Simulation summary

W (space group Pm-3n, no. 223), point defect C_{i}, p(CH4) = p(H2) = 1 bar, assuming no compound formation; r2SCAN+rVV10 on rescaled r2SCAN geometries (remark: the same calculation in r2SCAN missed its lab check on heats of solution); log₁₀ solubility of C (C/host atomic ratio) at 100 °C: -31.6; log₁₀ solubility of C (C/host atomic ratio) at 400 °C: -14.9; log₁₀ solubility of C (C/host atomic ratio) at 800 °C: -7.0
HfB2 (space group P6/mmm, no. 191), point defect C_{i}, p(CH4) = p(H2) = 1 bar, assuming no compound formation; r2SCAN+rVV10 on rescaled r2SCAN geometries (remark: not checked against measurements); log₁₀ solubility of C (C/host atomic ratio) at 100 °C: -78.8; log₁₀ solubility of C (C/host atomic ratio) at 400 °C: -41.4; log₁₀ solubility of C (C/host atomic ratio) at 800 °C: -23.8